{"formula": "CdHgSeTe", "sg": "P3m1, No. 156", "xc": "r2SCAN", "remark": "without LO-TO splitting", "highest optical phonon frequency at Γ [cm-1]": 170}